Within PBEsol on HSE06 geometries, antimony replacing nitrogen in AlN (aluminium nitride) (charge +2, spin 1, about Cs symmetry, nucleus: Al with 3 N at 1.83 to 1.86 Å and 1 Sb at 2.48 Å, 2.48 Å from the atom with the most spin, mean of 2 alike) is found to have a ²⁷Al quadrupolar coupling constant of 15.7 MHz and a spin-up minus spin-down electron count in the atom's Voronoi cell of 0.092 electrons.

Within r²SCAN on HSE06 geometries, a vacancy–hafnium defect pair (V$_{O}$–Hf$_{Al}$) in α-aluminium oxide (charge 0, spin 1/2, about C1 symmetry, nucleus: Al with 5 O at 1.88 to 2.02 Å, 2.91 Å from the atom with the most spin) is found to have a ²⁷Al quadrupolar coupling constant of -6.39 MHz and a spin-up minus spin-down electron count in the atom's Voronoi cell of 0.105 electrons.